Ga$_{3}$P$_{2}$As (space group P3m1); PET-OMat-S (machine-learned potential); bulk modulus B: 70 GPa